Simulation summary

## orthorhombic Sr<sub>4</sub>NiPtCu<sub>2</sub>P<sub>4</sub> (Imm2, No. 44), +2% biaxial (001) strain at constant perpendicular cell length
DFT-HSE06 results
remark: doubtful
average DOS within approximately ±0.4 eV of the Fermi level: 0.198 states/eV per atom

## TiV2Co6Sn3 (Immm), at 16 GPa
DFT (LDA) results
average DOS within approximately ±0.4 eV of the Fermi level: 1.133 states/eV per atom
spin polarization near the Fermi level: 0.80 %
largest local spin magnetic moment μ<sub>spin</sub>: 0.798 μ_B

## hexagonal Zr<sub>4</sub>Al<sub>5</sub>B<sub>3</sub> (P-6m2, No. 187)
HSE12s results
average DOS within approximately ±0.4 eV of the Fermi level: 0.124 states/eV per atom
ω<sub>max</sub>(Γ) of the simulation cell: 631.3 cm-1

## orthorhombic MoRuAu (Fmm2, No. 42)
r²SCAN+SOC results
average DOS within approximately ±0.4 eV of the Fermi level: 0.747 states/eV per atom